We ran HSE06 on the (110) surface of LaSb [P4/mmm] (11.7 Å film) (remark: doubtful: it includes the strain energy of another functional's geometry) and found that its surface energy is 0.68 J/m².